triclinic ordered Ba₀.₅Sr₀.₅CdAs₂O₇ in #1
functional: GGA-PBE
remark: doubtful
harmonic average of the effective mass of holes over crystal directions: 2.483 m_e

orthorhombic Ge2 Hf1 O16 Si3 Sn2 in #25
functional: GGA-PBEsol
harmonic average of the effective mass of holes over crystal directions: 1.559 m_e

Cu4Bi3SbS8 in Pm
functional: GGA-PBEsol
harmonic average of the effective mass of holes over crystal directions: 1.147 m_e
alloy formation enthalpy from the Pnma parent compounds CuBiS₂ and CuSbS₂: 1.085 meV/atom

corundum-type indium(III) oxide
functional: DFT-LDA
remark: doubtful
harmonic average of the effective mass of holes over crystal directions: 1.631 m_e